Formula  Space group  System  Theory  Remark  Result
wet-etch step in which H3PO4 in water breaks the Si-O bond of the SiO2 cluster model Si(OH)2F-OSi(OH)3  -  4 added explicit waters, c(etchant) = 1 mol/L, along the associative path  ωB97M-V/SMD//B3LYP-D4  this method missed its lab check  electronic energy change from the isolated reactants to the product complex -48.9 kJ mol⁻¹
wurtzite AlN  -  beryllium–germanium defect pair (BeAl–GeAl), charge -1, spin 1/2, about Cs symmetry, nucleus: Al with 4 N at 1.89 to 1.91 Å, 2.94 Å from the atom with the most spin, mean of 2 alike, the lower in isotropic coupling's size of 2 such  DD-PBE0 on HSE06 geometries  this charge is never the stable one  e²qQ/h of ²⁷Al -2.60 MHz; local spin population from Voronoi analysis 0.001 electrons
rutile GeO2  P42/mnm  As on Ge's site next to Si on Ge's site, charge 0, spin 1/2, about C2v symmetry, nucleus: Ge with 6 O at 1.86 to 1.91 Å, 3.48 Å from the atom with the most spin, mean of 2 alike  PBEsol on HSE06 geometries  this charge is never the stable one; the isotropic part lacks core polarization  isotropic component of the germanium-73 hyperfine tensor -26.1 MHz; uniaxial part (A∥ − A_iso)/2 of the Ge-73 hyperfine tensor -0.22 MHz
wurtzite AlN(0001) film sandwiched between two Pt(111) electrodes under short-circuit boundary conditions  -  8 cation planes thick, fcc Pt strained to fit the film, single domain, with 1/3 O added for each outermost cation at its top interface, polarized toward the top interface, planes counted from the interface that the polarization points away from  r²SCAN+rVV10  not checked against measurements; an electrode reconstructed; an interface reacted  layer-averaged cation Bader charge (cation layer 1) 2.40 e; layer-averaged cation Bader charge (cation layer 2) 2.40 e; layer-averaged cation Bader charge (cation layer 3) 2.40 e; layer-averaged cation Bader charge (cation layer 4) 2.40 e; layer-averaged cation Bader charge (cation layer 5) 2.40 e; layer-averaged cation Bader charge (cation layer 6) 2.40 e
MgAl2O4 spinel  Fd-3m, cubic  interstitial manganese atom (Mn_i), chemical potentials referenced to the elemental phases  rev-vdW-DF2 with HSE06 band edges  a lower state may be missing; not checked against measurements  defect formation enthalpy with the Fermi energy at midgap 4.46 eV; ground-state defect charge for EF − EV = Eg/2 2 e
C diffusion along the coincidence interface of Ir(111) with Ta-terminated WC-type TaN(0001)  -  domain-matched at 16:13 surface unit cells, 13.9° twist, TaN carrying strains of 2.7% and 2.7%  RPBE  the same calculation in r2SCAN missed its lab check; an idealized interface  diffusion activation energy along [-101], including any defect formation 2.48 eV; diffusion activation energy along [1-21], including any defect formation 2.48 eV; minimum activation energy over directions, referenced to bulk diffusion 0.99 eV; segregation-corrected activation energy difference, Qgb + E_seg − Q_bulk (easiest direction) -0.94 eV
TiAlN2  I41/amd  interstitial Pd, an ordered alloy  PBEsol on r²SCAN geometries  not checked against measurements  dissolution energy of Pd, referenced to bulk Pd 8.89 eV
thermal ALD of CoSi2 on Co/Si-terminated CoSi2(110) from Co(iPr-dad)2, then SiH2I2  -  doses: 10 Pa for 2 s then 100 Pa for 10 s, with 5 s purges, iPr-dad: 1,4-diisopropyl-1,4-diazabutadiene  a mean-field microkinetic model on rev-vdW-DF2 (worse than guessing on published processes)  this model missed its lab check; the model has no sink for the precursor's carbon, so any that stays limits growth; some by-products' volatility is assumed; no growth of CoSi2, with solid C favoured; that may be false, as this functional puts deposition too far uphill  net growth per cycle (GPC) of Co at 200 °C 0.00 atoms/nm²; net growth per cycle (GPC) of Si at 200 °C 0.00 atoms/nm²; net growth per cycle (GPC) of Co at 300 °C 0.00 atoms/nm²; net growth per cycle (GPC) of Si at 300 °C 0.00 atoms/nm²; net growth per cycle (GPC) of Co at 400 °C 0.00 atoms/nm²; net growth per cycle (GPC) of Si at 400 °C 0.00 atoms/nm²
nitrogen substituting for oxygen near the interface of amorphous HfO2 on amorphous InGaZn4O7  -  distance to interface 2 = 0.2 Å, in a-InGaZn4O7, nearest neighbors 2 × Hf, 1 × Zn  HSE  one site in one model; the glass itself may hold the carrier; includes a wider rearrangement of the stack; not converged with the cell's size; this method missed its lab check  Fermi level above the amorphous HfO2 VBM at which charge states +3 and +1 have equal formation energy 2.47 eV; conduction band minimum of amorphous HfO2 minus the (+3/+1) charge transition level 3.09 eV
bixbyite In2O3  Ia-3, cubic  interstitial nitrogen atom (N_i), μ_tot(q = +3) = 0 μB, μ_tot(q = +2) = 1 μB  DD-r²SCAN  -  ε(+3/+2) − Ev 1.28 eV; Ec − ε(+3/+2) 2.24 eV
SiO2 on 4H-SiC(1-100)  -  Si atom (bonded to 3 O at 1.62 to 1.67 Å and 1 Si at 2.48 Å; 1.4 Å from the defect's centre; 4.4 Å into the amorphous SiO2 from the interface) at an O vacancy (charge 0; 5.4 Å into the amorphous SiO2 from the interface) in a stack  PBEsol ΔSCF on HSE06 geometries  atoms' shifts narrowly missed their lab check; one small model of the interface; the frozen core made Si's shifts 12% too large in test molecules  Si 2p BE shift vs. the same atom without the defect -0.60 eV; Si 2p chemical shift due to initial-state effects, relative to the same atom in the defect-free system -0.07 eV; core-hole screening contribution to the Si 2p shift with respect to the same atom in the absence of the defect -0.53 eV
α-cristobalite SiO2(101) with 4.9 single silanols per nm²  -  reaction O-AlEt2* + N2O → O-AlEt(OEt)* + N2 (oxidant's insertion; following O-H* + AlEt3 → O-AlEt2* + C2H6; the grafted Al is bonded to one O and one OH of the surface), 1.63 nm² cell  RPBE//r²SCAN+rVV10  not checked against measurements  ΔE_ads of the pre-reaction complex (negative when bound) 0.15 eV; reaction energy after byproduct desorption, relative to the separated reactants -3.51 eV; energy of reaction ΔEr at the most favourable site studied (reactants and products both separated) -3.51 eV; ΔE (separated reactants → adsorbed products, before desorption) -3.38 eV; desorption energy of the gas-phase product -0.13 eV